Simulation summary

r2SCAN predicts that HfTa2C3 [P-3m1] has a resistivity from phonons at 300 K (in the basal plane) of 20.76 μΩ cm, a resistivity from phonons at 300 K (along c) of 21.09 μΩ cm, an electron-phonon coupling constant λ of 0.660 and an electrons' mean free path at 300 K of 5.490 nm.
HSE06@PBE predicts that InB2N3 [P3m1, #156] has a calculated band gap of 1.64 eV.
r2SCAN gives TiNbC [P3m1, #156] a lowest optical phonon at the zone centre (negative if imaginary) of 169.5 cm⁻¹.
GW (G₀W₀@PBE) predicts that B1 KI has a calculated smallest direct gap of 6.080 eV. Measurements on it find a band gap of 6.3 eV (rocksalt, 80 K, direct, Γ15(3/2)-Γ1 interband threshold, optical absorption).